At the HISS level, hexagonal VMoS3Te (P-6m2, No. 187) shows a largest single-site spin moment (m_max) of 1.257 μB. At the TM level, tetragonal Bi6LaCa (P4/mmm, No. 123) shows a density of states N(E) averaged over approximately EF ± 0.4 eV of 0.569 states/eV per atom. According to vdW-DF3-opt1, monoclinic ZnCu2SiS3Te (Cc, No. 9) (remark: doubtful: it includes the strain energy of another functional's geometry) has an E_form of -0.5 eV atom⁻¹. According to DFT-LDA, tetragonal Os2PuSi2 (I4/mmm, No. 139) has a volume per atom of 16 Å3/atom. At the DFT (PBEsol) level, Br substituting for Se (next to 3 Ta) in a sheet of VTaCSe2 (25% Br) shows a density of states N(E) averaged over approximately EF ± 0.4 eV of 0.390 states/eV per atom. According to optB86b-vdW, a (10-10) film of cadmium monoxide (CdO) (~13 Å thick, outermost O replaced by Se) has an electron work function of 5.1 eV. At the WC level, Se-site Br (site 1 of 4) in rhombohedral In2Zn3Se6 (R3, No. 146) (site fraction 1/18) (remark: doubtful: it includes the strain energy of another functional's geometry) shows a substitution energy of 0.8 eV. According to DFT (PBEsol), Nb2Mo2CN3 (P2/m) has a minimum optical phonon frequency ω_min at the Γ point (imaginary modes negative) of 178.0 1/cm.